[HSE06] interstitial O near the interface of HfO2 on Ge(001), 1.1 Å into the Ge from interface 1, the upper (001) face of Ge against HfO2, bonded to 2 Ge at charge +2, bonded to 1 Ge + 1 Hf at charge -2 (remark: one site in one model; one charge is only metastable; includes a wider rearrangement of the stack; not converged with the cell's size; this method missed its lab check): +2/+1 trap level above the germanium valence band edge = 0.77 eV, separation of the Ge conduction-band bottom from the +2/+1 charge-state transition level, E_CBM − ε = -0.11 eV, +2/+1 trap level above the valence band edge of amorphous HfO2 = 2.65 eV, thermodynamic transition level (+2/+1), energy below the conduction band minimum of amorphous HfO2 = 2.91 eV
[HISS] H interstitial close to the Ge(111)/GeO2 interface, site in a-GeO2 at 1.2 Å from interface no. 1, coordinated by 1 O in the +1 state and by 1 O in the -1 state (remark: one site in one model; a metastable level in HSE06; the H stays a proton, with its electrons on the stack's own atoms; the same calculation in HSE06 missed its lab check): +1/0 trap level above the germanium valence band edge = 0.84 eV, 0/-1 trap level above the germanium valence band edge = 0.75 eV